gas-phase dissociation Si(nPr)(OMe)2 → Si(OMe)2 + nPr; B2GP-PLYP-D3(BJ)//ωB97X-D3(BJ) (remark: not checked against measurements); bond dissociation energy at 0 K 1.54 eV
aqueous cleavage of the Si-C bond of Si(OH)3-CH2Cl (a cluster model of a low-k film, as made or after a plasma) by acid hydrolysis with H3O⁺, explicit solvation by 3 extra waters, 1 molar etchant, direct channel, not via an adduct; ωB97M-V/C-PCM//B3LYP-D4 (remark: this method missed its lab check; probably too high, as the hydronium must stay beside the bond); Gibbs energy of the reactant complex relative to the separated reactants (25 °C) 27.7 kJ/mol; Gibbs energy of the transition state relative to the separated reactants (Si-O forms, Si-C breaks and 2 H transfers, 25 °C) 198.5 kJ/mol; Gibbs energy of the product complex relative to the separated reactants (25 °C) -48.0 kJ/mol
CoSi2 [Fm-3m], Pt on Si's site; RPBE (remark: not checked against measurements); formation energy relative to that of Pt's most stable site (extreme Co-rich limit, where a native defect costs no energy) 1.20 eV; formation energy relative to that of Pt's most stable site (extreme Si-rich limit, where a native defect costs no energy) 2.55 eV; formation energy relative to that of Pt's most stable site (chemical potentials midway between their two extremes) 1.87 eV
molybdenum disilicide [#139], Ta interstitial migration; r²SCAN (remark: not checked against measurements; may not be converged with the cell's size); solution energy at the highest saddle (against bulk Ta) 9.04 eV
dissociative electron attachment to gas-phase CH₃CF₂CH₃ forming CH₃⁻ and CH₃CF₂, parent molecule: 2,2-difluoropropane; CCSD(T)//ωB97X-D3(BJ) (remark: not checked against measurements); thermochemical threshold energy at 0 K 4.03 eV
amorphous SiO₂ surface with an OH density of 4.1 nm⁻², reaction O-H* + Hf(NMe2)4 → O-Hf(NMe2)3* + HNMe2 (Hf(NMe2)4 = tetrakis(dimethylamido)hafnium) at a full inhibitor layer of (3-aminopropyl)triethoxysilane (bound by APTES + H* → SiC7H18NO2* + C2H6O; 1.4 per nm²), surface cell area 1.45 nm²; optB88-vdW//r2SCAN+rVV10 (remark: not checked against measurements; one patch of a glass that a learned potential made; the slab has a lower form); reaction energy (from the separated reactants to the adsorbed products) -0.84 eV; reaction energy (from the separated reactants to the separated products) -1.05 eV
2H-MoS2 [P63/mmc], O on S's site next to W on Mo's site, 2H polytype, at the measured lattice, charge 0, Cs symmetry, local vibrational mode: the highest of 3; HSE; harmonic wavenumber 570 cm-1
low-density amorphous InGaZnO₄ (5.24 g/cm³), O atom (bonded to 1 In and 2 Ga; 3.16 Å from the defect) at an O vacancy (charge +2; the missing O was bonded to 2 Ga and 1 Zn; nearest metals Ga at 2.2 Å, Zn at 2.3 Å, Ga at 2.6 Å, Zn at 3.0 Å and Ga at 3.3 Å); HSE06 on r2SCAN geometries (remark: such values missed their lab check; a learned potential made the glass; the structure isn't a minimum in HSE06; includes a lasting rearrangement of the glass); quadrupole coupling C_Q of ¹⁷O 6.64 MHz
bare Cu(111), reaction [C2H5O]* + Hf(MeCp)2Me(OMe) → Me* + [C2H5O]Hf(MeCp)2(OMe) (Hf(MeCp)2Me(OMe) = methoxo(methyl)bis(methylcyclopentadienyl)hafnium) at a full inhibitor layer of ethanol (bound by EtOH → C2H5O* + ½ H2; 4.7 per nm²), 1.48 nm² cell; r2SCAN+rVV10 (remark: not checked against measurements; an unconfirmed saddle); transition-state energy (relative to the separated reactants) 0.64 eV; activation barrier (from the adsorbed state) 1.28 eV
elementary step Mo(C₆H₆)(CO)₃* → Mo(C₆H₆)(CO)₂* + CO* on Mo(110) at an O precoverage of 11.4 nm⁻², supercell area of 1.75 nm²; optB88-vdW//rev-vdW-DF2 (remark: this method puts whole depositions too far uphill; the layer rearranges into a higher form than its reference, and a lower one may exist; the layer has a lower arrangement that the search missed); reaction energy (each species adsorbed separately) -0.97 eV
clean Si(001)-2×1, reaction SiH3Cl(g) → SiH2Cl* + H* (dissociative adsorption) at the two atoms of one dimer (bare Si and bare Si), 2.36 nm² cell; transition-state theory on HSE06-D3(BJ)//r2SCAN+rVV10 (remark: r2SCAN+rVV10 missed its lab check on barriers); log10 of the rate of crossing the barrier in s⁻¹ (from the gas at 1 Torr, per free site, 400 °C) 4.5; log10 of the rate of crossing the barrier in s⁻¹ (from the gas at 1 Torr, per free site, 600 °C) 3.9; log10 of the rate of crossing the barrier in s⁻¹ (from the gas at 1 Torr, per free site, 800 °C) 3.6; log10 of the rate of crossing the barrier in s⁻¹ (from the gas at 1 Torr, per free site, 1000 °C) 3.4; log10 of the rate constant of crossing the barrier in s⁻¹ (from the adsorbed state, 400 °C) 11.2; log10 of the rate constant of crossing the barrier in s⁻¹ (from the adsorbed state, 600 °C) 11.4
alpha-aluminum oxide [#167], H–Ge defect pair (Hᵢ–Ge_Al), charge -1, spin 1/2, about C3 symmetry, nucleus: O with 3 Al at 1.83 to 1.91 Å and 1 Ge at 1.95 Å, 1.95 Å from the atom with the most spin, mean of 3 alike; HSE; principal ¹⁷O hyperfine value (smallest in size) -45.0 MHz; principal ¹⁷O hyperfine value (middle in size) -45.3 MHz; principal ¹⁷O hyperfine value (largest in size) -79.3 MHz; core-polarization part of the isotropic ¹⁷O hyperfine coupling 8.28 MHz
monoclinic HfO2 [P21/c], Ru on Hf's site, net spin 1 μB at charge -3 and 0 μB at charge -4, in a metastable form at charge -3; DD-r2SCAN + one-dimensional multiphonon theory with HSE06 coupling (remark: one charge is never the lowest (negative U); a lower electronic state was found; the carrier changes its orbital on the way; one vibration describes it poorly; the repulsion is overstated; such values missed their lab check badly, and real capture can be far faster); direct multiphonon capture cross-section at 300 K (electron capture at charge -3) 2.6e-22 cm²
isolated Rh adatom on Rh(111) with 0.25 ML of Bi substituted into the surface layer; transition-state theory on r2SCAN+rVV10 with PBEsol's prefactor (remark: not checked against measurements; the slab's magnetism may be an artefact; the added element's arrangement is assumed); rate per path of hopping in the easiest direction (25 °C) 280 s⁻¹; rate per path of hopping in the easiest direction (100 °C) 23000 s⁻¹; rate per path of hopping in the easiest direction (250 °C) 3.4e+06 s⁻¹; rate per path of hopping in the easiest direction (400 °C) 5.5e+07 s⁻¹
W at the coincidence interface of Rh(111) with β-Si3N4(0001), one solute atom per 1.56 nm², matched at 25:3 surface cells, rotated by 30°, Si3N4 strained by 2% and 2%; GGA-PBEsol (remark: the same calculation in r2SCAN missed its lab check; an idealized interface, with no sites tried inside the Si3N4); Rice-Wang change in the work of separation per solute atom (negative if embrittling) (solute on the Rh fracture surface) -0.18 eV
substitutional F at the O site in a-InGaZnO with In:Ga:Zn = 5:1:6, O site with d(O–In) = 2.03, 2.09 Å and d(O–Zn) = 2.05, 2.44 Å in the defect-free cell, εF at CBM, μ = ½E(F₂) and ½E(O₂); HISS (remark: a learned potential made the glass; not checked against measurements; one site in one model); formation energy (charge +1) -1.18 eV
isolated neutral Mg–I atom pair, head-on impact, CM-frame energies, lowest electronic state obtained; scalar-relativistic PBE0 (remark: not checked against measurements); distance of closest approach (at 1 eV) 1.953 Å; distance of closest approach (at 3 eV) 1.848 Å; distance of closest approach (at 10 eV) 1.634 Å; distance of closest approach (at 30 eV) 1.353 Å; distance of closest approach (at 100 eV) 1.027 Å; distance of closest approach (at 300 eV) 0.782 Å
amorphous Si3N4 with 4.3 NH2 and 4.3 NH per nm², surface Si atom (bonded to 3 N, and to F of the adsorbate; 1.3 Å below the adsorbate-free surface's top heavy atom) beside reacted MoF6 (split into F5Mo (on N) and F (on Si)), coverage 0.86 per nm²; r2SCAN+rVV10 (remark: one small patch, and a learned potential made the glass; the surface is metastable, as it has a lower form; other products may be lower); shortest bond length Si-N 1.70 Å; longest bond length Si-N 1.72 Å; bond length Si-F (to the adsorbate) 1.60 Å
aqueous-phase hydrolysis of the Si-O linkage by H₃O⁺ in the SiF₃-OSiF₃ cluster representing SiO₂, associative pathway, 3 additional explicit waters, etchant concentration 1 mol/L; ωB97M-V/C-PCM//B3LYP-D4 (remark: this method missed its lab check; probably too high, as the hydronium must stay beside the bond); Gibbs energy of the reactant complex relative to the separated reactants (25 °C) 44.2 kJ/mol; Gibbs energy of the first intermediate relative to the separated reactants (adduct, 25 °C) 73.2 kJ/mol; Gibbs energy of the second transition state relative to the separated reactants (H transfer, 25 °C) 88.3 kJ/mol; Gibbs energy of the second intermediate relative to the separated reactants (adduct, 25 °C) 75.9 kJ/mol; Gibbs energy of the third transition state relative to the separated reactants (Si-O breaks and H transfer, 25 °C) 89.1 kJ/mol; Gibbs energy of the product complex relative to the separated reactants (25 °C) 61.5 kJ/mol
amorphous In-Ga oxide (In:Ga = 1:1), O atom (neighbours Ga at 2.06 Å (which has 4 O), In at 2.12 Å (6 O), In at 2.27 Å (5 O), In at 2.29 Å (7 O); 3.04 Å from the defect) at an O vacancy (charge +1; the missing O was bonded to 1 In and 2 Ga; nearest metals Ga at 1.7 Å, Ga at 1.8 Å, In at 2.5 Å, In at 3.5 Å and In at 3.8 Å); r²SCAN (remark: not checked against measurements; a learned potential made the glass; this form is never the stable one in HSE06); isotropic ¹⁷O hyperfine coupling -43.6 MHz; principal ¹⁷O hyperfine value (smallest in size) -33.5 MHz; principal ¹⁷O hyperfine value (middle in size) -33.6 MHz; principal ¹⁷O hyperfine value (largest in size) -63.5 MHz
amorphous 4:2:3 indium-gallium-zinc oxide, O atom (bonded to 3 In and 1 Zn at 1.94 to 2.28 Å), quenched sample no. 4, free of defects; HSE06 on r2SCAN geometries (remark: such values missed their lab check; a learned potential made the glass); quadrupole coupling C_Q of ¹⁷O 1.85 MHz
gaseous ZrHCl⁺, cation of: chlorohydridozirconium; ωB97M-V//ωB97X-D3(BJ); ground-state spin multiplicity 2
Si–N bond cleavage by aqueous OH⁻ in the silicon nitride cluster model Si(NH₂)₂F-NH₂, associative pathway, 3 additional explicit waters, etchant concentration 1 mol/L; ωB97M-V/SMD//B3LYP-D4 (remark: this method missed its lab check); Gibbs energy of the reactant complex relative to the separated reactants (25 °C) 31.5 kJ/mol; Gibbs energy of the first transition state relative to the separated reactants (Si-O forms and H transfer, 25 °C) 63.8 kJ/mol; Gibbs energy of the first intermediate relative to the separated reactants (adduct, 25 °C) 3.3 kJ/mol; Gibbs energy of the second transition state relative to the separated reactants (H transfer, 25 °C) 11.4 kJ/mol; Gibbs energy of the second intermediate relative to the separated reactants (adduct, 25 °C) -3.0 kJ/mol; Gibbs energy of the third intermediate relative to the separated reactants (adduct, 25 °C) -4.7 kJ/mol
gas-phase reaction Zr(NEt2)(OMe)3 → Zr(NEt2)(OMe)2 + OMe; a collision-limit estimate on r2SCAN-D4//PBE0-D3(BJ) (remark: not checked against measurements); log10 of an upper bound on the high-pressure rate constant in s⁻¹ (200 °C) -29.6; log10 of an upper bound on the high-pressure rate constant in s⁻¹ (300 °C) -21.0; log10 of an upper bound on the high-pressure rate constant in s⁻¹ (400 °C) -15.0
the gas-phase dissociation GeMeBr2⁻ → GeMeBr⁻ + Br; ωB97M-V//ωB97X-D3(BJ) (remark: not checked against measurements); dissociation energy at 0 K 3.87 eV
amorphous In-Ga-Zn oxide (In:Ga:Zn = 1:3:2), O atom (neighbours Ga at 1.82 Å (which has 4 O), Zn at 1.94 Å (4 O), Zn at 1.98 Å (4 O); 2.89 Å from the defect) at an O vacancy (charge +2; the missing O was bonded to 3 Ga; nearest metals Ga at 2.3 Å, Ga at 2.6 Å, Ga at 2.8 Å, Ga at 2.8 Å and Zn at 2.9 Å), 1 eV broadening, energy scale calibrated to ZnO's measured peak; r2SCAN with half a core hole (remark: not checked against measurements; a learned potential made the glass); peak cross-section of the O K-edge absorption (1st of 4 peaks) 1.22 Mb; peak cross-section of the O K-edge absorption (2nd of 4 peaks) 1.17 Mb; peak cross-section of the O K-edge absorption (3rd of 4 peaks) 0.54 Mb; peak cross-section of the O K-edge absorption (4th of 4 peaks) 0.56 Mb
gas-phase dissociative ionization e⁻ + CuCp(py) → Cu(py) + Cp⁺ + 2 e⁻, py: pyridine; ωB97M-V//ωB97X-D3(BJ) (remark: not checked against measurements); thermochemical threshold energy at 0 K 11.65 eV
cobalt-doped ZrO₂ in the polar Pca2_1 phase, Co on 3.12% of cation sites with compensating V_O on 1.56% of O sites, zero pressure, single Zr₃₁CoO₆₃ SQS realization, uniform (no nucleation or domain walls) switching via Pbcm with through-plane O displacement past the cations; r2SCAN+rVV10; volume per cation site (at the transition state) 33.11 Å³; theoretical band gap (at the transition state) 1.95 eV
B2 PdMg, geometry optimized at the r²SCAN level; HSE (remark: the lattice has imaginary phonons at 295 K in one or more functionals); ballistic conductance per area (across the (001) plane) 0.874 ×10¹⁵ S/m²; ballistic conductance per area (across the (110) plane) 0.909 ×10¹⁵ S/m²; ballistic conductance per area (across the (111) plane) 0.985 ×10¹⁵ S/m²
reaction NO* → N* + O* on Mo/N-terminated β-Mo2N(001); harmonic transition-state theory on optB88-vdW//rev-vdW-DF2 (remark: the same calculation in rev-vdW-DF2 missed its lab check on barriers); log10 of the forward rate constant in s⁻¹ (200 °C) 10.5; log10 of the forward rate constant in s⁻¹ (300 °C) 11.0; log10 of the forward rate constant in s⁻¹ (400 °C) 11.3; log10 of the backward rate constant in s⁻¹ (300 °C, per site at unit coverages) -6.1
wurtzite-type AlN with erbium substituted on 33.3% of the cation sites, relaxed lattice parameters and positions (zero stress), one Al₃₂Er₁₆N₄₈ SQS, no configurational averaging; r2SCAN+rVV10 (remark: not checked against measurements); lattice constant a 3.332 Å; lattice constant c 5.153 Å
aluminum nitride, interstitial B (Bᵢ), defect charge +1, conc. 1E20 cm-3, w/o free-carrier scattering, directional avg.; r2SCAN + T-matrix and Boltzmann transport (remark: this method missed its lab check on dopants that give free carriers; the defect's scattering is probably a little low); reduction of the lattice thermal conductivity at 300 K 53 %; added thermal resistivity at 300 K 3.3 m K/kW